DFT results

crystal	case	method	remark	result
pristine (-111) facet of monoclinic-phase ZrO2	ordered monolayer of the thiol C11H25NS (R-SH → RS* + H*, R = 11-aminoundecyl, H* on a surface anion), 4.51 molecules per square nanometre, with 2 in the computational cell	BEEF-vdW on rev-vdW-DF2 geometries	this kind of calculation missed its lab check; such changes were mostly too negative; protons moved, so the layer isn't quite the equation's product	change in work function on coating (the step in the vacuum level, with no band bending) -0.25 eV
the reaction CoH(PF3)4* → CoH(PF3)3* + PF3* on Si-terminated CoSi2(111) precovered with 2.7 N(CH3)2 per nm²	1.49 nm² cell	RPBE//rev-vdW-DF2	the reactant is unbound in this method, so this means little	activation barrier from the adsorbed reactant 1.81 eV
SiGe (F-43m) with a substitutional magnesium concentration of 1.5×10²¹ cm⁻³ (6.25% of the germanium sublattice)	ordered alloy, periodic dopants (q = 0, site sym. -43m), undoped r2SCAN cell	r2SCAN	not checked against measurements; the moment in the relaxation may come from a coarse k-mesh	magnetic moment per dopant 0.89 μB
reaction Rh(EtCp)(cod)* + O* → Rh(cyclo[C(CHCH3)CHCHCHCH])(cod)* + OH* on Rh(211) precovered with 7.9 O per nm²	1.78 nm² cell, cod: 1,5-cyclooctadiene	rev-vdW-DF2	this method missed its lab check on clean surfaces' barriers; the layer rearranges into a higher form than its reference, and a lower one may exist; it binds differently on the clean surface; the clean surface's cell may differ in width	energy of the transition state less that on the clean surface, both relative to the gas 2.55 eV